Calculations on an N dangling bond (backed by two Al and one Ga) with Se in place of the N near the interface of Si3N4 on the polar faces of Al0.25Ga0.75N (1.0 Å into the Al0.25Ga0.75N from interface 2, the N face, (000-1), of Al0.25Ga0.75N against Si3N4) with HSE (remark: one site in one model; the carrier is trapped on other atoms nearby; its depth differs with its charge; this method missed its lab check) yield an energy of the +2/+1 transition level relative to the valence-band edge of Al0.25Ga0.75N of 0.98 eV.
With TASK, we obtain for V_N + F near the Al2O3/Al0.25Ga0.75N(0001) interface (depth 1.5 Å in the Al0.25Ga0.75N, Ga-polar (0001) face against Al2O3, interface 1) (remark: one site in one model; a metastable level in HSE06; the same calculation in HSE06 missed its lab check) an energy of the +2/+1 transition level relative to the valence-band edge of Al0.25Ga0.75N of 2.59 eV and an energy of the +1/0 transition level relative to the valence-band edge of Al0.25Ga0.75N of 1.82 eV.
Calculations on Al_Si near the SiO2/Al0.25Ga0.75N polar-face interfaces (2.4 Å inside a-SiO2, from interface 1, the metal face (0001) of Al0.25Ga0.75N against SiO2, at a 4-fold O-coordinated site) with r²SCAN (remark: one site in one model; one charge is only metastable; involves a charge at which the stack's own anions bond to each other; the same calculation in HSE06 missed its lab check) yield an energy of the +1/0 transition level relative to the valence-band edge of Al0.25Ga0.75N of -0.68 eV.